First-principles data

When Hg2Na (#227) is calculated with DFT (PBEsol), the density is 9.330 g/cc, the mean distance to the closest neighbouring atom is 3.160 Å, the unit-cell parameter a is 8.453 Å and the average Hg-site bond length (6 nearest neighbors) is 2.988 Å. In experiments on Hg2Na (modified AlB2 type, P6/mmm), the density is 9.96 g/cm³ (X-ray density from lattice parameters).

When Tl2Y3Zn (#164) is calculated with DFT (PBEsol), the density is 8.280 g/cc, the mean distance to the closest neighbouring atom is 3.128 Å, the unit-cell parameter a is 5.187 Å, the c lattice constant is 6.377 Å, the average distance from Tl to its 8 nearest neighbors is 3.184 Å and the average distance from Zn to its 8 nearest neighbors is 3.173 Å.

When Al3B8Hf (#191) is calculated with DFT (PBEsol), the density is 5.445 g/cc, the mean distance to the closest neighbouring atom is 1.953 Å, the unit-cell parameter a is 6.063 Å, the c lattice constant is 3.313 Å, the average distance from Hf to its 12 nearest neighbors is 2.429 Å and the average distance from Al to its 12 nearest neighbors is 2.404 Å.

When NbTa3 (P4/mmm) is calculated with DFT (PBEsol), the density is 14.96 g/cc, the mean distance to the closest neighbouring atom is 2.841 Å, the unit-cell parameter a is 4.639 Å, the c lattice constant is 3.281 Å and the average Ta-site bond length (8 nearest neighbors) is 2.841 Å.

We ran DFT (PBEsol) on GeNbTa (#156) and found that its density is 10.81 g/cc, its mean distance to the closest neighbouring atom is 2.622 Å, its unit-cell parameter a is 3.305 Å, its c lattice constant is 5.629 Å and its average Ge-site bond length (6 nearest neighbors) is 2.623 Å.

We ran DFT (PBEsol) on ordered Hf0.25Zr0.75N (#221) and found that its density is 9.028 g/cc, its mean distance to the closest neighbouring atom is 2.269 Å, its unit-cell parameter a is 4.538 Å, its average distance from Zr to its 6 nearest neighbors is 2.269 Å and its average distance from Hf to its 6 nearest neighbors is 2.269 Å.

When L10 CuPd is calculated with DFT (PBEsol), the density is 10.85 g/cc, the mean distance to the closest neighbouring atom is 2.566 Å, the average distance from Pd to its 12 nearest neighbors is 2.698 Å and the average distance from Cu to its 12 nearest neighbors is 2.698 Å.

We ran DFT (PBEsol) on ordered K0.25Na0.75MgSb (#107) and found that its density is 3.396 g/cc, its mean distance to the closest neighbouring atom is 3.024 Å, its unit-cell parameter a is 6.586 Å, its c lattice constant is 15.61 Å, its average distance from Na to its 13 nearest neighbors is 3.658 Å and its average distance from K to its 13 nearest neighbors is 3.668 Å.

When ordered Na0.5Li0.5Br (#123) is calculated with DFT (PBEsol), the density is 3.388 g/cc, the mean distance to the closest neighbouring atom is 2.853 Å, the average distance from Na to its 6 nearest neighbors is 2.854 Å and the average distance from Li to its 6 nearest neighbors is 2.854 Å.

When Al (Fm-3m) (-1% uniaxial strain along [001]) is calculated with DFT (PBEsol), the density is 2.786 g/cc, the mean distance to the closest neighbouring atom is 2.827 Å, the shortest Al–neighbor distance in the first coordination shell is 2.827 Å, the d_max from Al to its first coordination shell is 2.845 Å and the avg. transverse strain ε_T is 0.241 %. Experimentally, unstrained Al (Fm-3m) has a density of 2.6989 g/cm³ (99.996% pure).

We ran DFT (r2SCAN) on α-Sn (+1.5% (110) biaxial strain) and found that its density is 5.452 g/cc, its mean distance to the closest neighbouring atom is 2.856 Å, its shortest Sn–neighbor distance in the first coordination shell is 2.856 Å, its d_max from Sn to its first coordination shell is 2.872 Å and its perpendicular strain ε_⊥ along the (110) normal is -0.921 %. In experiments on unstrained Sn (grey tin (cubic), Fd-3m), the density is 5.81 g/cm³ (293 K, X-ray lattice constants).

We ran DFT (PBEsol) on Ta (Im-3m) and found that its density is 17.00 g/cc, its mean distance to the closest neighbouring atom is 2.843 Å, its unit-cell parameter a is 3.282 Å and its average Ta-site bond length (8 nearest neighbors) is 2.843 Å. Experimentally, it has a density of 16.6 g/cm³ (bulk) and a = 3.31 Å (bcc).